DFT results

r2SCAN+D3(BJ)-ATM gives hafnium replacing molybdenum in A15 Mo3Ir (8.33% Hf) (remark: doubtful) an electronic DOS in a window of about ±0.4 eV centered on the Fermi energy of 1.037 states/eV per atom.
r²SCAN gives BaZn2Ga6 (P4/mmm, No. 123) (remark: doubtful) an electronic DOS in a window of about ±0.4 eV centered on the Fermi energy of 0.328 states/eV per atom.
GGA-PBEsol gives Ta4CrMo5C4N6 (P3m1, No. 156) (close pair) an electronic DOS in a window of about ±0.4 eV centered on the Fermi energy of 0.257 states/eV per atom, a spin polarisation in the vicinity of the Fermi level of 14.00 %, a total spin moment per cell of 0.700 Bohr magnetons and a maximum local spin moment of 0.858 Bohr magnetons.
r2SCAN+D3(BJ)-ATM predicts that Ba3CuIn (C2/m, No. 12) has an electronic DOS in a window of about ±0.4 eV centered on the Fermi energy of 0.990 states/eV per atom.
MS-B86bl predicts that neutral silver on the platinum site (site 4 of 4) in Y2Pt9Ag (P4/mmm, No. 123) (24-atom cell) has an electronic DOS in a window of about ±0.4 eV centered on the Fermi energy of 0.708 states/eV per atom.
r2SCAN+D3(BJ) gives tin replacing magnesium in Ba2MgGa7 (P-4m2, No. 115) (1 in 4) an electronic DOS in a window of about ±0.4 eV centered on the Fermi energy of 0.255 states/eV per atom.
BEEF-vdW predicts that a neutral Zn vacancy (5-fold site) in Sr2Zn3Ga4Si (P-4m2) (30-atom cell) has an electronic DOS in a window of about ±0.4 eV centered on the Fermi energy of 0.381 states/eV per atom.
HISS gives a neutral iridium vacancy (site 1 of 4) in W2Ir9Pt (P4/mmm, No. 123) (48-atom cell) an electronic DOS in a window of about ±0.4 eV centered on the Fermi energy of 0.414 states/eV per atom.
BEEF-vdW gives MAX-phase V2GaC an electronic DOS in a window of about ±0.4 eV centered on the Fermi energy of 0.592 states/eV per atom.
HISS gives CaCu3S3 (R-3, No. 148) an electronic DOS in a window of about ±0.4 eV centered on the Fermi energy of 0.448 states/eV per atom.
WC predicts that BaPdRhGe2 (I-4m2) has an electronic DOS in a window of about ±0.4 eV centered on the Fermi energy of 0.629 states/eV per atom.
r²SCAN gives neutral vanadium on the niobium site in Nb2VPd9 (P4/mmm, No. 123) (24-atom cell) (remark: doubtful) an electronic DOS in a window of about ±0.4 eV centered on the Fermi energy of 0.541 states/eV per atom and a spin polarisation in the vicinity of the Fermi level of 56.58 %.
HSE12s predicts that a neutral bismuth vacancy (site 2 of 2) in Ba8Bi5Se (I-4, No. 82) (28-atom cell) has an electronic DOS in a window of about ±0.4 eV centered on the Fermi energy of 0.102 states/eV per atom.
HSE predicts that Zn substituting for In (8-fold site) in La9Ru4In5 (I4/mmm) (1 in 10) has an electronic DOS in a window of about ±0.4 eV centered on the Fermi energy of 0.557 states/eV per atom.
optPBE-vdW predicts that aluminum replacing germanium (6-fold site) in Ca3Mg4Ge4 (C2/m, No. 12) (1 in 12) has an electronic DOS in a window of about ±0.4 eV centered on the Fermi energy of 0.214 states/eV per atom.
r2SCAN+D3(BJ) gives arsenic replacing sulfur (site 1 of 6) in TaMoS3Te (Pm, No. 6) (1 in 12) an electronic DOS in a window of about ±0.4 eV centered on the Fermi energy of 0.464 states/eV per atom.